First-principles data

crystal, symmetry, system, theory, remark, result
"hydroxylated monoclinic ZrO2(-111), with 2.3 terminal OH, 2.3 bridging OH and 2.3 H2O per nm²", -, surface O atom (bonded to 2 H and Zr; donating an H bond to O; level with the surface's top heavy atom; one of 3 alike), PBEsol ΔSCF on r2SCAN+rVV10 geometries, "its lab check passed, but had no case like this", "O 1s BE (vs. E_vac, one-point calibration to experiment) 537.82 eV; O 1s CLS relative to the substrate component 3.16 eV"
"Al(OH)2(H2O)–OAl(OH)2(H2O) + H2O (aqueous Al–O cleavage, Al2O3 cluster model)", -, "+3 explicit H2O, pure H2O, hydrolysis", ωB97M-V/C-PCM//B3LYP-D4, "this method missed its lab check; includes the metal's uptake of water; the metal may hold too few waters; forms with a further bridge, which can be much lower, were left out", "free energy of the pre-reaction complex with respect to the isolated reactants at 25 °C -19.7 kJ/mol; free energy barrier to Al–O bond breaking measured from the isolated reactants at 25 °C 11.2 kJ/mol; relative Gibbs energy of the post-reaction complex (25 °C, separated reactants as zero) -6.1 kJ/mol"
m-hafnia, -, "F–Al complex (F_O–Al_Hf), defect charge 0, O site with CN = 3, host d(O–Hf) = 2.04–2.14 Å", r2SCAN, such values missed their lab check, "initial-state ΔEB(O 1s), defective minus perfect crystal, for a single atom 2.0 Å from the defect centre (lower signed value of 2 site types there) -0.23 eV; initial-state O 1s core-level binding energy shift relative to the pristine crystal for an atom 2.0 Å from the defect center (higher value of 2 inequivalent site types at that distance) -0.16 eV; O 1s EB(defective) − EB(pristine) in the initial-state picture for an atom 2.3 Å from the defect centre -0.29 eV; initial-state ΔEB(O 1s), defective minus perfect crystal, for a single atom 2.5 Å from the defect centre (lower signed value of 2 site types there) -0.58 eV; initial-state O 1s core-level binding energy shift relative to the pristine crystal for an atom 2.5 Å from the defect center (higher value of 2 inequivalent site types at that distance) -0.23 eV; O 1s EB(defective) − EB(pristine) in the initial-state picture for an atom 3.0 Å from the defect centre 0.01 eV"
"In-Ga-Zn oxide (amorphous, 4:1:1 metal atomic ratio)", -, "O atom (bonded to 3 In and 1 Ga; 3.98 Å from the defect) at interstitial H (charge +1; as a hydroxyl; nearest metals In at 2.7 Å, In at 2.8 Å, In at 2.9 Å, In at 3.0 Å and In at 3.1 Å)", LAK on r2SCAN geometries, such values missed their lab check; a learned potential made the glass; includes a lasting rearrangement of the glass, oxygen-17 quadrupolar coupling C_Q -1.57 MHz
gaseous Al(MeCp)(CH3)2, -, -, ωB97X-D3(BJ), -, permanent electric dipole moment (μ) 1.22 D
"MFM capacitor at V = 0 (film: Pca21 Hf0.5Zr0.5O2 (111), both electrodes: MoN (0001) with Mo termination)", -, "single-domain ordered-alloy film of 6 cation layers, abrupt interfaces, NiAs-type MoN coherently strained to the film, cubic fluorite as the polarization reference", r2SCAN+rVV10, this method missed its lab check; the electrode is strained by up to 5.4%; includes any change in the interface's bonding, "ΔΦB for electrons (P away from electrode − P toward electrode) 0.26 eV; electron barrier change ΔΦn upon switching, scaled to the thick-film limit (polarization away from the electrode minus toward it) 0.31 eV; effective screening length λ 0.042 Å"
pristine TiN(100) against an amorphous SiO2 surface carrying 4.1 OH groups per nm², -, "initial uptake of (1-ethyl-1,4-cyclohexadiene)(ethylbenzene)ruthenium after the inhibitor butanal (100 Pa; a layer with a one-molecule gap in each cell wherever it stays), under 10 Pa of precursor", transition-state theory on rev-vdW-DF2//r2SCAN+rVV10 (no better than guessing on published processes), "this method missed its lab check on sticking probabilities; first steps on ideal surfaces, not a film's selectivity; one patch of a glass that a learned potential made; the limits are for a further step that takes 1 s or no time; the reference surface relaxed to a lower form; the slab has a lower form; this approach missed its lab check on selectivity; uptake on SiO2 is rough; uptake on TiN(100) is rough", lower bound on log₁₀(r_TiN(100)/r_SiO2) at 150 °C -35.2; lower bound on log₁₀(r_TiN(100)/r_SiO2) at 250 °C -28.5; lower bound on log₁₀(r_TiN(100)/r_SiO2) at 350 °C -23.8; upper limit of lg(R_TiN(100)/R_SiO2) at T = 150 °C -29.1; upper limit of lg(R_TiN(100)/R_SiO2) at T = 250 °C -20.7; upper limit of lg(R_TiN(100)/R_SiO2) at T = 350 °C -16.6
WC (tungsten carbide), "P-6m2, hexagonal", "freestanding 1.75-nm-thick (11-20)-oriented thin film, 12-monolayer film, J ∥ [1-100], 300 K", r2SCAN, "not checked against measurements; magnetic here, unlike the bulk, perhaps spuriously; functionals differ widely on its moments", G_ball/W 6.30 G₀/nm; Sharvin conductance per unit area 0.279 ×10¹⁵ S/m²; specific ballistic conductance (G/A) divided by its bulk value 1.06; conductivity normalised by its bulk value at the same constant τ 0.810; percentage of ballistic conductance carried by majority-spin electrons 56 %
a-SiO2 (4.1 OH/nm²), -, "reaction O-[C8H11O2Si]* + Ru(EtCp)2 → O-Ru(EtCp)* + [C8H11O2Si]EtCp (Ru(EtCp)2 = bis(ethylcyclopentadienyl)ruthenium) at a full inhibitor layer of trimethoxy(phenyl)silane (bound by SiPh(OMe)3 + H* → SiC8H11O2* + CH4O; 2.1 per nm²), in-plane cell area 1.45 nm², pressure of the gas 10 Pa", transition-state theory on optB88-vdW//r2SCAN+rVV10, "not checked against measurements; a higher saddle may lie on the way; from a constrained structure, not a true saddle; one patch of a glass that a learned potential made; the slab has a lower form; with estimated vibrations", "log10 of the first-order rate constant for reaction of the adsorbed species, in s⁻¹, at 250 °C -25.5"
gaseous InOBr, -, name: bromooxoindium, ωB97M-V//ωB97X-D3(BJ), not checked against measurements, ionization energy without geometry relaxation 9.37 eV; adiabatic IP (cation undergoes rearrangement) 8.55 eV; vertical electron affinity (VEA) 1.03 eV; adiabatic electron affinity 2.14 eV
"wurtzite GaN with Sc on 33.3% of the cation sites, with the dopants filling adjacent basal planes in turn", -, "stress-free, Ga32Sc16N48 cell", PBEsol, -, cell parameter a 3.279 Å; c-axis lattice parameter 5.279 Å
surface step C2H6(ads) → C2H5(ads) + H(ads) on CsCl-structured RuSi(110) with mixed Ru/Si termination, -, -, RPBE//rev-vdW-DF2, not checked against measurements, "energy change of the surface reaction, each species adsorbed on its own 0.71 eV"